Calculated properties

We ran TM on MnFeSe2 (space group P-4m2, no. 115) (+3% uniaxial strain along [001]) and found that its net moment is 0.92 μB/atom.
We ran r2SCAN on ReFe2Al (space group F-43m) (on the lattice of MnFe2Al) and found that its net moment is 1.17 μB/atom.
When YbMn2Ge2 (space group I4/mmm) (+0.8% biaxial strain in the (001) plane) is calculated with PBEsol (remark: not the ground state; 4f moments left out), the net moment is 0.80 μB/atom.
When Ce2NOCl (space group P3m1, no. 156) is calculated with PBEsol+U, the net moment is 0.40 μB/atom.
Measurements on VFe (CuZn type, Pm-3m) find a saturation moment per atom of 0.49 μB (0 K, ordered state). We ran MS2 on VFe (space group P4/nmm, no. 129) (remark: doubtful) and found that its net moment is 0.71 μB/atom.
We ran PBEsol on Gd4PtHg2Ga (space group Pmmm) (-2.25% uniaxial strain along [010], other dimensions held) and found that its net moment is 3.57 μB/atom.
We ran LDA+U on CaMn3SiGe3O12 (space group R-3, no. 148) (remark: not the ground state) and found that its net moment is 0.75 μB/atom.
When UPdSb2 (space group P4/nmm) is calculated with PBEsol+SOC, the net moment is 0.00 μB/atom.